Relaxed structures from a DFT study of interstitial W inside the layer in free-standing monolayer 2H-MoS2

They can include metastable forms and reference structures, such as a clean host or a free molecule. Learned potentials proposed many of the starting structures, and made any amorphous part.

A slab (Mo36S72W, charge +2), relaxed in r2SCAN+rVV10:
109
Lattice="19.0338 0 0 -9.5169 16.4837 0 0 0 19" pbc="T T F"
S -0.003 2.199 7.798
S -7.611 15.379 7.797
S 7.605 15.379 7.794
S 6.361 1.84 7.927
S 9.514 1.837 7.927
S 12.668 1.84 7.927
S 4.775 4.587 7.927
S 7.935 4.58 7.927
S 11.093 4.581 7.927
S 14.253 4.587 7.927
S -1.628 4.665 7.936
S 1.623 4.664 7.936
S -3.185 7.347 7.924
S 3.179 7.346 7.924
S 6.348 7.32 7.927
S 9.514 7.316 7.927
S 12.68 7.32 7.927
S -0.003 7.356 7.923
S 7.929 10.049 7.927
S 11.1 10.049 7.928
S -4.746 10.051 7.925
S -1.584 10.074 7.926
S 1.579 10.073 7.926
S 4.741 10.051 7.925
S -6.29 12.74 7.937
S 6.284 12.74 7.937
S -3.147 12.802 7.923
S -0.003 12.813 7.926
S 3.142 12.802 7.923
S -4.665 15.555 7.937
S -1.564 15.562 7.925
S 1.559 15.562 7.925
S 4.66 15.555 7.937
S 3.189 1.84 7.954
S 15.84 1.84 7.954
S 9.514 12.797 7.955
Mo 9.514 16.479 8.385
Mo 6.392 0.004 9.489
Mo 9.514 0.004 9.488
Mo 12.637 0.005 9.489
Mo -1.6 2.839 9.488
Mo 1.595 2.838 9.488
Mo 4.776 2.756 9.487
Mo 7.937 2.753 9.488
Mo 11.092 2.753 9.487
Mo 14.252 2.757 9.487
Mo -0.003 5.547 9.488
Mo 3.2 5.532 9.488
Mo 6.354 5.495 9.488
Mo 9.514 5.492 9.487
Mo 12.675 5.496 9.487
Mo 15.828 5.532 9.488
Mo 4.761 8.236 9.488
Mo 7.931 8.228 9.488
Mo 11.097 8.228 9.488
Mo 14.267 8.236 9.488
Mo -1.591 8.253 9.488
Mo 1.586 8.253 9.488
Mo 6.323 10.94 9.489
Mo 12.705 10.94 9.489
Mo -3.164 10.978 9.488
Mo -0.003 10.987 9.488
Mo 3.159 10.978 9.488
Mo 9.514 10.963 9.488
Mo -7.857 13.678 9.488
Mo -4.713 13.706 9.489
Mo -1.576 13.729 9.488
Mo 1.571 13.729 9.488
Mo 4.707 13.706 9.488
Mo 7.851 13.679 9.488
Mo -6.261 16.444 9.488
Mo 6.256 16.444 9.488
W 9.514 16.479 10.616
S 3.191 1.841 11.02
S 6.361 1.841 11.048
S 9.514 1.837 11.048
S 12.667 1.841 11.048
S 15.838 1.841 11.019
S 4.776 4.587 11.048
S 7.935 4.581 11.048
S 11.093 4.581 11.048
S 14.253 4.587 11.048
S -1.627 4.665 11.04
S 1.621 4.665 11.04
S 6.349 7.32 11.048
S 9.514 7.315 11.048
S 12.68 7.32 11.048
S 7.929 10.048 11.049
S 11.099 10.049 11.049
S -1.584 10.073 11.049
S 1.579 10.073 11.049
S -6.289 12.741 11.041
S 6.284 12.741 11.04
S -0.003 12.813 11.05
S 9.514 12.795 11.019
S -4.665 15.554 11.04
S 4.66 15.554 11.04
S -3.185 7.347 11.051
S 3.179 7.347 11.051
S -0.003 7.356 11.052
S -4.745 10.051 11.052
S 4.74 10.051 11.051
S -3.147 12.802 11.053
S 3.142 12.802 11.053
S -1.563 15.562 11.052
S 1.558 15.562 11.051
S -0.003 2.193 11.202
S -7.617 15.382 11.204
S 7.61 15.382 11.206

A slab (Mo36S72W, charge +2, net moment 2 μB), relaxed in r2SCAN+rVV10:
109
Lattice="19.0338 0 0 -9.5169 16.4837 0 0 0 19" pbc="T T F"
S -0.006 2.205 7.753
S -7.609 15.375 7.753
S 7.643 15.402 7.767
S 6.357 1.841 7.93
S 9.517 1.837 7.931
S 12.671 1.843 7.93
S 4.773 4.584 7.93
S 7.935 4.58 7.932
S 11.096 4.582 7.931
S 14.257 4.592 7.933
S -1.625 4.66 7.937
S 1.615 4.66 7.931
S -3.179 7.35 7.93
S 3.182 7.345 7.931
S 6.35 7.322 7.931
S 9.517 7.317 7.931
S 12.684 7.322 7.932
S 0.002 7.356 7.929
S 11.106 10.05 7.933
S -4.741 10.054 7.929
S -1.578 10.077 7.931
S 1.589 10.079 7.93
S 4.753 10.061 7.93
S 7.932 10.051 7.93
S -6.294 12.745 7.937
S -3.145 12.806 7.929
S 0.007 12.818 7.93
S 3.159 12.812 7.928
S 6.314 12.765 7.94
S -4.674 15.551 7.931
S -1.564 15.566 7.931
S 1.574 15.569 7.93
S 4.696 15.568 7.939
S 3.176 1.833 7.964
S 15.842 1.856 7.952
S 9.529 12.79 7.952
Mo 0.027 0.014 8.353
Mo 6.38 0.005 9.491
Mo 9.52 0.005 9.491
Mo 12.658 0.009 9.491
Mo -1.609 2.836 9.49
Mo 1.583 2.846 9.49
Mo 4.774 2.755 9.49
Mo 7.937 2.751 9.491
Mo 11.094 2.755 9.491
Mo 14.252 2.76 9.491
Mo -0.001 5.54 9.492
Mo 3.195 5.522 9.492
Mo 6.352 5.496 9.491
Mo 9.515 5.493 9.491
Mo 12.677 5.498 9.492
Mo 15.835 5.534 9.493
Mo 4.765 8.24 9.491
Mo 7.933 8.229 9.491
Mo 11.101 8.228 9.492
Mo 14.273 8.239 9.493
Mo -1.586 8.255 9.493
Mo 1.591 8.257 9.492
Mo 12.711 10.945 9.493
Mo -3.16 10.981 9.492
Mo 0.005 10.991 9.492
Mo 3.171 10.986 9.491
Mo 6.337 10.956 9.491
Mo 9.517 10.962 9.491
Mo -7.867 13.671 9.49
Mo -4.719 13.712 9.491
Mo -1.57 13.732 9.492
Mo 1.584 13.736 9.491
Mo 4.731 13.72 9.49
Mo 7.898 13.693 9.489
Mo -6.261 16.43 9.489
Mo 6.291 16.475 9.489
W 0.026 0.014 10.625
S 3.178 1.834 11.014
S 15.841 1.856 11.027
S -1.623 4.658 11.046
S -6.294 12.748 11.045
S 6.314 12.767 11.04
S 9.528 12.789 11.027
S 4.698 15.567 11.041
S 6.357 1.841 11.052
S 9.516 1.837 11.051
S 12.671 1.843 11.052
S 4.774 4.583 11.052
S 7.934 4.58 11.05
S 11.095 4.582 11.052
S 14.256 4.591 11.052
S 1.614 4.658 11.051
S -3.179 7.35 11.056
S 3.182 7.345 11.052
S 6.35 7.322 11.051
S 9.516 7.316 11.052
S 12.683 7.322 11.053
S 0.003 7.355 11.055
S 11.105 10.05 11.051
S -4.741 10.055 11.056
S -1.578 10.078 11.053
S 1.589 10.08 11.053
S 4.753 10.061 11.053
S 7.932 10.051 11.052
S -3.145 12.807 11.054
S 0.007 12.819 11.053
S 3.16 12.812 11.054
S -4.675 15.551 11.05
S -1.564 15.566 11.052
S 1.574 15.568 11.053
S -0.004 2.191 11.247
S -7.62 15.384 11.247
S 7.653 15.407 11.229

A slab (Mo36S72W, charge +2), relaxed in r2SCAN+rVV10:
109
Lattice="19.0338 0 0 -9.5169 16.4837 0 0 0 19" pbc="T T F"
S 7.804 15.494 7.605
S -0.001 1.998 7.746
S 14.241 4.576 7.718
S -3.17 7.347 7.684
S 0.025 7.34 7.738
S 12.661 7.309 7.705
S 11.084 10.044 7.718
S -4.738 10.063 7.684
S -1.556 10.09 7.711
S -3.147 12.833 7.738
S -7.787 15.483 7.746
S 9.475 1.836 7.8
S 12.668 1.836 7.767
S 15.865 1.88 7.766
S -1.598 4.613 7.759
S 1.593 4.572 7.831
S 7.886 4.552 7.813
S 11.059 4.562 7.754
S 3.19 7.308 7.794
S 6.328 7.286 7.8
S 9.481 7.295 7.754
S 1.619 10.083 7.752
S 4.776 10.066 7.778
S 7.925 10.051 7.767
S -6.32 12.792 7.759
S 0.026 12.842 7.752
S 3.202 12.837 7.77
S 6.368 12.808 7.772
S 9.562 12.798 7.766
S -4.76 15.576 7.83
S -1.593 15.591 7.794
S 1.589 15.586 7.778
S 4.76 15.593 7.772
S 6.272 1.848 7.865
S 4.737 4.507 7.866
S 3.109 1.794 7.983
W 9.508 16.478 8.903
Mo 14.27 8.238 9.242
Mo 9.521 0.004 9.349
Mo 12.696 0.014 9.332
Mo 15.885 0.055 9.298
Mo 11.085 2.751 9.331
Mo 14.259 2.769 9.309
Mo -0.017 5.542 9.328
Mo 9.497 5.482 9.333
Mo 12.665 5.494 9.28
Mo 15.82 5.543 9.258
Mo 4.765 8.242 9.349
Mo 7.926 8.223 9.331
Mo 11.091 8.22 9.28
Mo -1.586 8.259 9.265
Mo 1.592 8.258 9.317
Mo 12.711 10.927 9.258
Mo -3.156 10.979 9.265
Mo 0.018 10.998 9.293
Mo 3.193 11.001 9.323
Mo 6.361 10.987 9.332
Mo 9.529 10.962 9.309
Mo -4.725 13.696 9.328
Mo -1.568 13.732 9.317
Mo 1.607 13.747 9.323
Mo 7.991 13.727 9.298
Mo 4.792 13.755 9.324
Mo 7.906 2.74 9.39
Mo -1.609 2.822 9.367
Mo 3.171 5.498 9.384
Mo 6.327 5.476 9.39
Mo -7.876 13.677 9.367
Mo -3.169 16.479 9.383
Mo 4.712 2.72 9.475
Mo 1.488 2.818 9.486
Mo -6.331 16.362 9.486
S 14.251 4.615 10.841
S 12.692 7.327 10.822
S -3.193 7.363 10.813
S -4.737 10.035 10.813
S 11.123 10.033 10.84
S -1.581 10.075 10.83
S 8.135 15.685 10.757
S 9.526 1.829 10.913
S 12.686 1.85 10.881
S 15.833 1.862 10.875
S 7.938 4.582 10.931
S 11.104 4.589 10.873
S -1.684 4.721 10.851
S 1.565 4.696 10.946
S 6.348 7.334 10.913
S 9.527 7.321 10.873
S -0.024 7.381 10.862
S 3.165 7.363 10.905
S 1.591 10.093 10.867
S 4.77 10.089 10.893
S 7.946 10.06 10.881
S -6.27 12.663 10.851
S -3.136 12.771 10.862
S 0.02 12.814 10.867
S 3.2 12.836 10.879
S 6.392 12.843 10.868
S 9.53 12.779 10.875
S -4.667 15.49 10.946
S -1.557 15.542 10.905
S 1.606 15.569 10.892
S 4.803 15.597 10.868
S 6.346 1.811 10.974
S 4.742 4.589 10.974
Mo 0.757 0.436 11.087
S 3.015 1.739 11.094
S -0.196 2.47 11.395
S -7.475 15.077 11.395

A slab (Mo36S72W, charge +2), relaxed in r2SCAN+rVV10:
109
Lattice="19.0338 0 0 -9.5169 16.4837 0 0 0 19" pbc="T T F"
S -0.202 2.467 7.603
S -7.481 15.074 7.603
Mo 0.749 0.431 7.914
S 3.008 1.736 7.905
S 6.339 1.807 8.025
S 4.736 4.585 8.025
S 9.52 1.825 8.086
S 12.679 1.846 8.119
S 15.825 1.857 8.124
S 7.931 4.578 8.069
S 11.098 4.585 8.126
S -1.691 4.716 8.147
S 1.559 4.692 8.053
S 6.341 7.331 8.086
S 9.52 7.317 8.126
S -0.03 7.377 8.137
S 3.159 7.359 8.094
S 1.584 10.089 8.132
S 4.763 10.085 8.107
S 7.939 10.056 8.119
S -6.277 12.66 8.147
S -3.143 12.768 8.137
S 0.014 12.81 8.132
S 3.193 12.832 8.121
S 6.385 12.839 8.133
S 9.522 12.775 8.124
S -4.673 15.487 8.053
S -1.563 15.539 8.094
S 1.599 15.565 8.107
S 4.795 15.592 8.133
S 14.245 4.611 8.159
S 12.686 7.323 8.178
S -3.2 7.359 8.186
S -4.744 10.032 8.186
S 11.116 10.03 8.159
S -1.588 10.071 8.169
S 8.127 15.68 8.244
Mo 4.706 2.716 9.524
Mo 1.482 2.815 9.512
Mo -6.338 16.358 9.512
Mo 7.9 2.737 9.61
Mo -1.615 2.818 9.632
Mo 3.164 5.494 9.615
Mo 6.321 5.472 9.61
Mo -7.884 13.675 9.632
Mo -3.176 16.475 9.616
Mo 9.515 0 9.651
Mo 12.689 0.01 9.668
Mo 15.877 0.051 9.703
Mo 11.078 2.747 9.669
Mo 14.252 2.765 9.691
Mo -0.024 5.538 9.671
Mo 9.49 5.478 9.667
Mo 12.658 5.49 9.719
Mo 15.813 5.538 9.741
Mo 4.758 8.238 9.651
Mo 7.919 8.22 9.669
Mo 11.084 8.216 9.719
Mo -1.593 8.255 9.734
Mo 1.586 8.254 9.682
Mo 12.704 10.924 9.741
Mo -3.163 10.975 9.734
Mo 0.011 10.995 9.706
Mo 3.186 10.996 9.677
Mo 6.354 10.983 9.668
Mo 9.521 10.959 9.691
Mo -4.732 13.693 9.671
Mo -1.575 13.728 9.682
Mo 1.6 13.743 9.677
Mo 7.983 13.723 9.703
Mo 4.784 13.75 9.676
Mo 14.264 8.234 9.757
W 9.5 16.473 10.098
S 3.103 1.791 11.016
S 6.266 1.844 11.133
S 4.731 4.503 11.133
S 9.468 1.832 11.2
S 12.661 1.832 11.233
S 15.858 1.876 11.234
S 7.879 4.548 11.187
S -1.604 4.608 11.239
S 1.587 4.569 11.168
S 11.052 4.558 11.246
S 3.183 7.303 11.205
S 6.321 7.282 11.2
S 9.474 7.291 11.246
S 7.918 10.047 11.233
S 1.612 10.079 11.247
S 4.769 10.061 11.222
S -6.328 12.789 11.239
S 0.019 12.839 11.247
S 3.194 12.832 11.231
S 6.361 12.803 11.229
S 9.555 12.794 11.234
S -4.766 15.573 11.168
S -1.6 15.587 11.205
S 1.582 15.582 11.222
S 4.752 15.589 11.228
S -0.007 1.994 11.254
S 14.235 4.572 11.281
S -3.177 7.343 11.314
S 0.018 7.336 11.261
S 12.654 7.305 11.295
S 11.077 10.04 11.281
S -4.745 10.06 11.314
S -1.563 10.086 11.288
S -3.154 12.83 11.261
S -7.793 15.48 11.253
S 7.796 15.489 11.397

A slab (Mo36S72W), relaxed in r2SCAN+rVV10:
109
Lattice="19.0338 0 0 -9.5169 16.4837 0 0 0 19" pbc="T T F"
S -0.004 2.188 7.733
S -7.622 15.385 7.729
S 7.621 15.39 7.732
S 6.352 1.834 7.938
S 9.515 1.832 7.939
S 12.677 1.834 7.94
S -1.614 4.641 7.946
S 1.609 4.641 7.946
S 4.764 4.583 7.939
S 7.931 4.579 7.938
S 11.098 4.579 7.939
S 14.265 4.584 7.94
S -3.178 7.341 7.936
S -0.002 7.349 7.934
S 3.174 7.342 7.936
S 6.344 7.323 7.939
S 9.515 7.32 7.938
S 12.685 7.322 7.939
S -4.747 10.059 7.934
S -1.583 10.073 7.934
S 1.581 10.074 7.935
S 4.744 10.06 7.936
S 7.927 10.061 7.939
S 11.103 10.061 7.938
S -6.304 12.764 7.943
S -3.151 12.805 7.931
S -0.001 12.814 7.934
S 3.149 12.806 7.933
S 6.301 12.766 7.945
S -4.692 15.556 7.943
S -1.57 15.561 7.934
S 1.568 15.561 7.935
S 4.69 15.557 7.946
S 3.176 1.833 7.968
S 15.851 1.835 7.969
S 9.514 12.811 7.968
Mo 0.002 -0.001 8.364
Mo 7.933 2.749 9.495
Mo 11.096 2.749 9.496
Mo -1.595 2.815 9.496
Mo 1.587 2.814 9.496
Mo 4.768 2.752 9.496
Mo 14.26 2.753 9.497
Mo -3.191 5.525 9.498
Mo -0.002 5.538 9.498
Mo 3.186 5.524 9.498
Mo 6.348 5.495 9.496
Mo 9.515 5.493 9.495
Mo 12.681 5.495 9.496
Mo 4.757 8.24 9.496
Mo 7.929 8.234 9.495
Mo 11.1 8.234 9.495
Mo 14.274 8.24 9.496
Mo -1.588 8.253 9.496
Mo 1.584 8.253 9.496
Mo -6.327 10.957 9.495
Mo -3.163 10.981 9.494
Mo -0.001 10.987 9.494
Mo 3.16 10.981 9.496
Mo 6.324 10.958 9.497
Mo 9.515 10.972 9.495
Mo -7.875 13.695 9.494
Mo -4.72 13.711 9.494
Mo -1.577 13.728 9.494
Mo 1.574 13.728 9.495
Mo 4.718 13.712 9.497
Mo 7.873 13.697 9.495
Mo -6.285 16.45 9.493
Mo -3.138 16.48 9.495
Mo -0.002 16.481 9.495
Mo 3.135 16.481 9.497
Mo 6.282 16.454 9.496
W 0.003 -0.002 10.601
S 3.179 1.833 11.023
S 15.849 1.836 11.025
S -1.613 4.64 11.049
S 1.608 4.639 11.049
S -6.303 12.766 11.046
S 6.301 12.767 11.048
S 9.515 12.807 11.023
S -4.693 15.554 11.046
S 4.692 15.556 11.048
S 6.353 1.834 11.053
S 9.514 1.832 11.052
S 12.676 1.835 11.054
S 4.766 4.583 11.053
S 7.932 4.579 11.052
S 11.097 4.579 11.053
S 14.263 4.584 11.054
S -3.178 7.344 11.057
S 3.174 7.343 11.057
S 6.345 7.322 11.053
S 9.515 7.32 11.052
S 12.684 7.323 11.052
S -0.002 7.351 11.059
S -4.746 10.059 11.055
S -1.583 10.075 11.054
S 1.58 10.075 11.055
S 4.743 10.059 11.057
S 7.928 10.06 11.053
S 11.103 10.06 11.052
S -3.151 12.805 11.056
S -0.002 12.813 11.054
S 3.148 12.806 11.058
S -1.57 15.56 11.055
S 1.567 15.56 11.056
S -0.003 2.17 11.271
S -7.636 15.393 11.27
S 7.637 15.398 11.27

A slab (Mo36S72W, net moment 2 μB), relaxed in r2SCAN+rVV10:
109
Lattice="19.0338 0 0 -9.5169 16.4837 0 0 0 19" pbc="T T F"
S 7.779 15.479 7.614
S 14.245 4.573 7.731
S -3.166 7.348 7.695
S 12.662 7.309 7.714
S 11.083 10.048 7.73
S -4.735 10.066 7.695
S -1.552 10.092 7.72
S 9.47 1.831 7.812
S 12.665 1.832 7.777
S 15.87 1.88 7.783
S 0.002 1.994 7.805
S 7.878 4.547 7.827
S -1.588 4.616 7.781
S 11.056 4.559 7.764
S 0.027 7.347 7.752
S 3.187 7.316 7.807
S 6.322 7.284 7.812
S 9.478 7.294 7.764
S 1.619 10.087 7.761
S 4.772 10.066 7.787
S 7.92 10.051 7.776
S -6.312 12.799 7.781
S -3.14 12.832 7.752
S 0.029 12.841 7.761
S 3.198 12.835 7.776
S 6.359 12.802 7.779
S 9.564 12.802 7.783
S -7.788 15.488 7.805
S -1.586 15.584 7.807
S 1.588 15.581 7.787
S 4.751 15.589 7.78
S 6.265 1.836 7.887
S 4.723 4.506 7.887
S 1.595 4.588 7.856
S -4.746 15.569 7.856
S 3.081 1.778 8.024
W 9.477 16.46 8.942
Mo 14.272 8.239 9.249
Mo 12.69 0.009 9.34
Mo 15.873 0.044 9.304
Mo 11.082 2.747 9.339
Mo 14.255 2.763 9.318
Mo 9.494 5.48 9.341
Mo 12.665 5.493 9.288
Mo 15.822 5.547 9.27
Mo 7.921 8.223 9.339
Mo 11.09 8.22 9.287
Mo -1.584 8.267 9.275
Mo 1.592 8.27 9.33
Mo 12.715 10.928 9.269
Mo -3.149 10.978 9.275
Mo 0.021 11 9.303
Mo 3.191 11.003 9.332
Mo 6.354 10.983 9.34
Mo 9.522 10.962 9.318
Mo -1.558 13.726 9.33
Mo 1.608 13.744 9.332
Mo 4.783 13.75 9.331
Mo 7.975 13.723 9.304
Mo 7.902 2.735 9.4
Mo -1.627 2.841 9.4
Mo 3.165 5.521 9.403
Mo 6.32 5.474 9.4
Mo -0.012 5.563 9.352
Mo 4.761 8.249 9.359
Mo -7.87 13.653 9.399
Mo -4.704 13.691 9.351
Mo -3.152 16.463 9.403
Mo 0.009 16.481 9.359
Mo 4.702 2.714 9.491
Mo 1.491 2.869 9.528
Mo -6.286 16.339 9.528
S 14.253 4.612 10.846
S 12.693 7.327 10.826
S -3.192 7.366 10.821
S -4.733 10.034 10.82
S 11.121 10.036 10.846
S -1.577 10.077 10.84
S 8.108 15.669 10.763
S 9.524 1.825 10.921
S 12.683 1.846 10.888
S 15.825 1.857 10.891
S 7.932 4.579 10.937
S 11.103 4.587 10.878
S -1.686 4.733 10.872
S 6.344 7.334 10.921
S 9.524 7.321 10.878
S -0.025 7.399 10.878
S 3.166 7.381 10.921
S 1.592 10.1 10.879
S 4.767 10.092 10.902
S 7.941 10.059 10.888
S -6.26 12.656 10.872
S -3.121 12.761 10.878
S 0.027 12.811 10.879
S 3.199 12.835 10.889
S 6.384 12.839 10.875
S 9.522 12.775 10.891
S -1.541 15.534 10.921
S 1.607 15.564 10.903
S 4.795 15.592 10.875
S 6.343 1.805 10.988
S 4.735 4.589 10.988
S 1.567 4.741 10.984
S -4.627 15.469 10.984
Mo 0.711 0.41 11.126
S 3.027 1.747 11.088
S -0.171 2.501 11.386
S -7.436 15.084 11.385

A slab (Mo36S72W, charge +1, net moment 1 μB), relaxed in r2SCAN+rVV10:
109
Lattice="19.0338 0 0 -9.5169 16.4837 0 0 0 19" pbc="T T F"
S -0.003 2.194 7.768
S -7.617 15.383 7.766
S 7.613 15.384 7.766
S 6.357 1.837 7.933
S 9.515 1.835 7.934
S 12.672 1.837 7.933
S 4.77 4.586 7.933
S 7.934 4.58 7.933
S 11.096 4.58 7.933
S 14.259 4.586 7.933
S -1.621 4.655 7.94
S 1.617 4.654 7.94
S -3.181 7.345 7.93
S 3.177 7.345 7.93
S 6.347 7.321 7.934
S 9.515 7.318 7.933
S 12.683 7.321 7.933
S -0.002 7.353 7.929
S -4.746 10.055 7.93
S -1.584 10.074 7.931
S 1.58 10.074 7.931
S 4.742 10.055 7.93
S 7.928 10.054 7.933
S 11.102 10.054 7.933
S -6.296 12.751 7.939
S -3.149 12.804 7.928
S -0.002 12.813 7.931
S 3.145 12.804 7.928
S 6.292 12.752 7.94
S -4.677 15.555 7.939
S -1.567 15.562 7.93
S 1.563 15.562 7.93
S 4.674 15.556 7.94
S 3.184 1.837 7.96
S 15.845 1.838 7.961
S 9.515 12.802 7.96
Mo 9.516 16.481 8.379
Mo 6.386 0 9.492
Mo 9.515 0 9.492
Mo 12.644 0 9.493
Mo -1.598 2.828 9.491
Mo 1.592 2.828 9.491
Mo 4.773 2.755 9.491
Mo 7.935 2.752 9.492
Mo 11.094 2.752 9.492
Mo 14.256 2.755 9.491
Mo -0.002 5.543 9.492
Mo 3.194 5.529 9.493
Mo 6.351 5.495 9.492
Mo 9.515 5.492 9.491
Mo 12.678 5.495 9.492
Mo 15.836 5.529 9.493
Mo 4.758 8.238 9.492
Mo 7.931 8.231 9.492
Mo 11.099 8.231 9.491
Mo 14.271 8.238 9.492
Mo -1.589 8.253 9.492
Mo 1.585 8.253 9.492
Mo 6.323 10.948 9.492
Mo 12.707 10.948 9.492
Mo -3.163 10.98 9.492
Mo -0.002 10.987 9.492
Mo 3.159 10.98 9.492
Mo 9.515 10.967 9.491
Mo -7.865 13.685 9.49
Mo -4.717 13.709 9.491
Mo -1.576 13.729 9.492
Mo 1.572 13.729 9.492
Mo 4.713 13.709 9.492
Mo 7.862 13.686 9.49
Mo -6.271 16.448 9.49
Mo 6.268 16.448 9.491
W 9.516 16.481 10.611
S 3.185 1.838 11.021
S 9.514 1.835 11.05
S 15.843 1.839 11.021
S -1.62 4.654 11.044
S 1.615 4.653 11.044
S 12.682 7.321 11.05
S 11.101 10.054 11.05
S -6.295 12.753 11.043
S 6.292 12.754 11.044
S 9.515 12.8 11.02
S -4.679 15.554 11.043
S 4.675 15.555 11.044
S 6.357 1.838 11.05
S 12.672 1.838 11.051
S 4.771 4.585 11.05
S 7.934 4.58 11.05
S 11.095 4.58 11.05
S 14.258 4.586 11.05
S -3.181 7.345 11.054
S 3.177 7.345 11.054
S 6.347 7.321 11.05
S 9.515 7.318 11.05
S -0.002 7.353 11.056
S -4.746 10.055 11.054
S -1.584 10.074 11.053
S 1.579 10.074 11.053
S 4.742 10.055 11.054
S 7.929 10.054 11.05
S -3.149 12.804 11.055
S -0.002 12.813 11.052
S 3.145 12.804 11.055
S -1.567 15.561 11.054
S 1.562 15.561 11.054
S -0.003 2.184 11.233
S -7.626 15.387 11.233
S 7.623 15.389 11.234

A slab (Mo36S72W, charge +2), relaxed in HSE06:
109
Lattice="18.902 0 0 -9.451 16.3696 0 0 0 19" pbc="T T F"
S 0 2.2 7.807
S -7.545 15.267 7.805
S 7.545 15.268 7.806
S 6.321 1.829 7.942
S 9.45 1.825 7.944
S 12.58 1.829 7.942
S -1.616 4.638 7.947
S 1.615 4.638 7.947
S 4.746 4.558 7.942
S 7.883 4.55 7.944
S 11.018 4.55 7.944
S 14.155 4.559 7.942
S -3.16 7.299 7.941
S 0 7.309 7.939
S 3.159 7.299 7.941
S 6.306 7.27 7.945
S 9.45 7.265 7.944
S 12.595 7.271 7.944
S -4.709 9.982 7.941
S -1.57 10.005 7.944
S 1.57 10.005 7.944
S 4.708 9.982 7.941
S 7.875 9.978 7.942
S 11.026 9.978 7.942
S -6.241 12.649 7.947
S 6.24 12.65 7.947
S -3.121 12.713 7.939
S 0 12.725 7.944
S 3.12 12.713 7.939
S -4.626 15.448 7.947
S 4.625 15.448 7.947
S -1.549 15.455 7.941
S 1.549 15.455 7.94
S 3.173 1.831 7.963
S 15.728 1.832 7.962
S 9.45 12.704 7.963
Mo 0.001 -0.002 8.398
Mo 6.35 0.004 9.494
Mo 9.451 0.003 9.497
Mo 12.551 0.004 9.494
Mo 4.746 2.739 9.492
Mo 7.884 2.735 9.496
Mo 11.017 2.735 9.496
Mo 14.155 2.739 9.492
Mo -1.587 2.821 9.488
Mo 1.585 2.822 9.488
Mo 0 5.511 9.493
Mo 3.18 5.496 9.495
Mo 6.312 5.458 9.496
Mo 9.451 5.455 9.497
Mo 12.589 5.458 9.496
Mo 15.721 5.496 9.494
Mo -1.577 8.197 9.497
Mo 1.577 8.197 9.497
Mo 4.729 8.181 9.497
Mo 7.878 8.172 9.496
Mo 11.023 8.172 9.496
Mo 14.172 8.181 9.497
Mo -3.14 10.903 9.497
Mo 0 10.912 9.498
Mo 3.139 10.903 9.497
Mo 6.28 10.866 9.494
Mo 9.451 10.888 9.492
Mo 12.621 10.865 9.494
Mo -7.8 13.584 9.488
Mo -4.677 13.612 9.493
Mo -1.563 13.635 9.497
Mo 1.562 13.635 9.497
Mo 4.676 13.612 9.493
Mo 7.798 13.584 9.488
Mo -6.215 16.33 9.488
Mo 6.214 16.331 9.488
W -9.45 16.368 10.602
S 3.17 1.829 11.013
S 6.318 1.829 11.047
S 9.451 1.825 11.048
S 12.583 1.829 11.046
S 15.73 1.83 11.013
S 7.882 4.55 11.049
S 11.019 4.55 11.049
S -1.613 4.634 11.036
S 1.612 4.634 11.036
S 4.744 4.555 11.047
S 14.157 4.555 11.046
S 6.306 7.271 11.049
S 9.451 7.266 11.049
S 12.595 7.271 11.049
S 7.876 9.981 11.047
S 11.025 9.981 11.047
S -6.244 12.654 11.036
S 6.243 12.654 11.036
S 9.45 12.707 11.013
S -4.631 15.447 11.036
S 4.63 15.448 11.036
S -3.16 7.297 11.052
S 0 7.305 11.053
S 3.159 7.297 11.052
S -4.711 9.983 11.052
S -1.571 10.005 11.052
S 1.571 10.005 11.052
S 4.71 9.983 11.052
S -3.124 12.715 11.053
S 0 12.726 11.052
S 3.123 12.715 11.052
S -1.551 15.456 11.052
S 1.551 15.456 11.052
S -0.001 2.195 11.194
S -7.548 15.269 11.195
S 7.549 15.271 11.194
